transition-state theory on rev-vdW-DF2//r²SCAN+rVV10 (no better than guessing on published processes) run on pair of bare W(110) and, as its reference, amorphous HfO2 with 6.7 OH/nm², initial uptake of tetrakis(dimethylamido)hafnium after the inhibitor bis(dimethylamino)dimethylsilane (100 Pa; a full layer wherever it stays), precursor at 10 Pa (remark: this method missed its lab check on sticking probabilities; first steps on ideal surfaces, not a film's selectivity; one patch of a glass that a learned potential made; the limits are for a further step that takes 1 s or no time; this approach missed its lab check on selectivity; uptake on HfO2 is rough; uptake on W(110) may be too high) finished: lower limit of log_10[R_uptake(W(110))/R_uptake(HfO2)] at 150 °C = -9.0, lower limit of log_10[R_uptake(W(110))/R_uptake(HfO2)] at 250 °C = -7.2, lower limit of log_10[R_uptake(W(110))/R_uptake(HfO2)] at 350 °C = -5.9, upper limit of log10(R_W(110)/R_HfO2) for uptake at 150 °C = -1.5, upper limit of log10(R_W(110)/R_HfO2) for uptake at 250 °C = -1.0, upper limit of log10(R_W(110)/R_HfO2) for uptake at 350 °C = -0.7